Simulation summary

Calculations on TiAu4Al (Cmmm) with r2SCAN yield a mean interband ε2 from 800 to 2500 nm of 24.
With r2SCAN, we obtain for TaWIr2 (P4/mmm) a mean interband ε2 from 800 to 2500 nm of 14.
With r2SCAN, we obtain for Sc3Ru2Cu (Cmmm) a mean interband ε2 from 800 to 2500 nm of 39.
Calculations on CoPt2Cu (R-3m) with r2SCAN yield a mean interband ε2 from 800 to 2500 nm of 42.
Calculations on Nb2Ni2Ru (P4/mbm) with r2SCAN yield a mean interband ε2 from 800 to 2500 nm of 43.
With r2SCAN, we obtain for Sr3Pd4As4 (Immm) a mean interband ε2 from 800 to 2500 nm of 19.
With r2SCAN, we obtain for Ca2AgSi (Fm-3m) a mean interband ε2 from 800 to 2500 nm of 17.
Calculations on LaCu2Sn (P6_3/mmc) with r2SCAN yield a mean interband ε2 from 800 to 2500 nm of 21.
Calculations on CoNi (I41/amd) with r2SCAN yield a mean interband ε2 from 800 to 2500 nm of 33.
Calculations on HfTa2Pd9 (I4/mmm) with r2SCAN yield a mean interband ε2 from 800 to 2500 nm of 14.
With r2SCAN, we obtain for CrAl3 (I4/mmm) a mean interband ε2 from 800 to 2500 nm of 30.
With r2SCAN, we obtain for Ir3Ga (Imm2) a mean interband ε2 from 800 to 2500 nm of 43.